With r2SCAN, we obtain for an O atom (bonded to 3 In and 1 Ga; 3.59 Å from the defect) at interstitial H (charge -1; as a hydroxyl; nearest metals In at 2.7 Å, In at 2.8 Å, In at 2.8 Å, In at 3.0 Å and In at 3.0 Å) in amorphous indium gallium zinc oxide with an atomic ratio of In:Ga:Zn = 10:1:1 (remark: such values missed their lab check; a learned potential made the glass; metals trap two of the electrons, and in HSE06 such forms are almost never as stable as charge +1; includes a lasting rearrangement of the glass) a quadrupole coupling C_Q of ¹⁷O of -1.52 MHz and a field-gradient asymmetry η of 0.81.
Calculations on an O atom (bonded to 4 In; 3.65 Å from the defect) (the higher in coupling of 2 such) at interstitial H (charge -1; as a hydroxyl; nearest metals In at 2.5 Å, In at 2.6 Å, In at 2.6 Å, In at 2.7 Å and In at 3.0 Å) in amorphous In2O3 with r2SCAN (remark: such values missed their lab check; a learned potential made the glass; it may ionize in a larger cell; metals trap two of the electrons, and in HSE06 such forms are almost never as stable as charge +1; includes a lasting rearrangement of the glass) yield a quadrupole coupling C_Q of ¹⁷O of 1.75 MHz and a field-gradient asymmetry η of 0.77.
Calculations on an O atom (bonded to 3 Ga at 1.85 to 2.04 Å) in amorphous Ga-Zn-O with Ga:Zn = 5:1 (pristine, quenched model 7) with LAK on r²SCAN geometries (remark: such values missed their lab check; a learned potential made the glass) yield a quadrupole coupling C_Q of ¹⁷O of 5.93 MHz.
With r2SCAN, we obtain for an O atom (bonded to 2 In and 2 Zn; to 2 In and 1 Zn without the defect; 2.71 Å from the defect) at interstitial H (charge -1; as a hydroxyl; nearest metals Zn at 2.4 Å, In at 2.6 Å, Ga at 2.6 Å, In at 2.7 Å and In at 2.9 Å) in amorphous indium gallium zinc oxide with an atomic ratio of In:Ga:Zn = 3:1:1 (remark: such values missed their lab check; a learned potential made the glass; metals trap two of the electrons, and in HSE06 such forms are almost never as stable as charge +1; includes a lasting rearrangement of the glass) a quadrupole coupling C_Q of ¹⁷O of -2.11 MHz and a field-gradient asymmetry η of 0.64.